Simulation summary

* ordered In0.5Ga0.5Se, sheet: GGA-PBE average in-plane Young's modulus of the sheet 53.45 N/m
* ZrS2, sheet: PET-OMAD-S (machine-learned potential) average in-plane Young's modulus of the sheet 67.87 N/m